At the HSE06+D3(BJ) level, a nanosheet of ruthenium indium iodide (RuInI6) [C2] (1 ML) shows a magnetic moment per atom of 0.12 μ_B/atom.

According to PBEsol, a tin dopant on a molybdenum site in magnesium molybdenum nitride (MgMoN2) [P6_3/mmc] (sublattice concentration 1/8) has an energy of substitution of 6.22 eV.

At the r²SCAN level, zirconium molybdenum tungsten germanide (Zr8MoWGe6) [I-42m] shows a K_0 of 150 GPa.

At the LDA level, a neutral missing copper atom (site 4 of 5) in SrMgCu10 intermetallic [Pmmm] (24-site supercell, all Δμ = 0 relative to the elemental phases) (remark: doubtful: it includes the strain energy of another functional's geometry) shows a formation enthalpy of 0.83 eV.

According to HSE06, a slab model of the (100) surface of sodium chromium oxide (Na3CrO4) (~10 Å thick, indexed on the ordered crystal's axes, outermost O replaced by Se) has a magnetic moment per atom of 0.12 μ_B/atom.

At the optB86b-vdW level, a slab model of the (101) surface of MnFe2Al3 intermetallic (~8 Å thick ({310} of the parent cubic lattice)) shows a magnetic moment per atom of 0.69 μ_B/atom.

According to r²SCAN, the (10-10) facet of As1 S2 Sc3 [P-3m1] (9.6 Å thin film) has an average distance from each atom to its closest neighbor of 2.540 Å, a film thickness measured between the outermost atomic centers of 8.483 Å and a minimum interatomic distance of 2.467 Å.

According to vdW-DF3-opt2, Al2 Ba1 Nb2 O10 Sr1 [C2] has a calculated electronic band gap of 3.27 eV.